{"compound": "S at the coincidence boundary between Rh (111) and Ti (0001)", "system": "1.00 nm² of interface per solute atom, supercell with 16:13 surface cells, rotation angle 13.9°, in-plane strains in Ti of 1.6% and 1.6%", "method": "r²SCAN", "remark": "this method missed its lab check; an idealized interface, with no sites tried inside the Ti; a lower, rearranged form isn't counted; the conductor would break within itself first", "Rice-Wang strengthening energy per solute atom (positive = strengthening, negative = embrittling), solute remaining on the Ti surface [eV]": -3.43, "change in ideal work of separation per area, solute remaining on the Ti surface [J m⁻²]": -0.55}
{"compound": "isolated neutral Nb–La atom pair", "system": "lowest electronic state found, relative to the separated-atom limit", "method": "scalar-relativistic r2SCAN", "remark": "not checked against measurements; r2SCAN's free La atom has a configuration that isn't the lowest in CCSD(T)", "interaction energy ΔE_int at 1.1 Å [eV]": 167.7, "interaction energy ΔE_int at 1.2 Å [eV]": 109.3, "interaction energy ΔE_int at 1.3 Å [eV]": 70.38, "interaction energy ΔE_int at 1.4 Å [eV]": 44.11, "interaction energy ΔE_int at 1.5 Å [eV]": 26.63, "interaction energy ΔE_int at 1.6 Å [eV]": 15.20}